Simulation summary

| formula | space group | case | functional | result |
|---|---|---|---|---|
| HfSSe | P2/m | - | HSE06@PBE | theoretical minimum direct band gap 1.486 eV |
| V₂CSi | R3̄m | +1.5% (0001) biaxial strain | DFT (PBEsol) | length of lattice vector a 2.914 Å; c lattice constant 18.80 Å; density 5.114 g/cm3; ⟨dNN⟩ 2.166 Å; shortest Si–neighbor distance in the first coordination shell 2.646 Å; d_max from Si to its first coordination shell 2.914 Å |
| Li₇AgO₄ | P4̄3m | - | rSCAN | formation energy -1.61 eV atom⁻¹ |
| TiVO₄ | P2₁/c | -1% (001) biaxial strain | DFT (LDA) | average DOS within approximately ±0.4 eV of the Fermi level 0.433 states/eV per atom; spin polarisation in the vicinity of the Fermi level 86.97 %; maximum site-projected spin moment 1.035 μ_B |
| IrPtO₄ | P3̄m1 | -1.6% (0001) biaxial strain | WC | average DOS within approximately ±0.2 eV of the Fermi level 0.438 states/eV per atom |
| CoWP | Pnma | +1.2% (001) biaxial strain | DFT (PBE) | d_max from Co to its first coordination shell 2.348 Å; out-of-plane strain normal to (001) -0.946 % |
| Ba₃CaMn₄O₁₂ | R32 | - | PBE+U | net magnetic moment μ 0.60 μ_B/atom |
| PtNiGeSi | Pmn21 | - | SevenNet-l3i5 (machine-learned potential) | cell volume per atom 14.5 Å³/atom |